Q: What does HISS give for the (11-20) surface of LiBa2CuP2 [P-6m2] (4.3 Å film)?
A: The computed smallest direct gap is 1.170 eV.

Task: estimate the HSEsol result for a (112̄0)-oriented Al₂AsIn₃N₄ surface [No. 160] (7.0 Å thick film).
Answer: computed smallest direct gap 0.875 eV

Task: estimate the DFT-HSE06 result for a (110)-oriented BCaN₃Sr₂ surface [No. 123] (5.2 Å thick film).
Answer: computed smallest direct gap 1.827 eV

Q: What does SCAN+rVV10 give for a (100)-oriented As₂Ba₄O surface [No. 107] (12.6 Å thick film) (remark: doubtful: the gap is so narrow that the bands may be crossed or inverted)?
A: The computed smallest direct gap is 0.139 eV.